DFT results

Q: What does DFT-PBE give for TiPtSi(110) surface (space group No. 216) (film thickness 10.4 Å)?
A: The surface energy is 2.06 J/m2.

Task: estimate the DFT-PBE result for PtPdSe2S2 (space group No. 14).
Answer: computed band gap 0.33 eV

Task: estimate the LDA (VWN) result for a Sb-for-S substitution in iron(II) sulfide (space group No. 129) (25% Sb-doped).
Answer: density of states within about 0.4 eV of the Fermi level 0.847 states/eV per atom

Q: What does DFT-r2SCAN give for B20 PtAl(110) surface (space group No. 198) (film thickness 3.4 Å)?
A: The work function is 4.60 eV.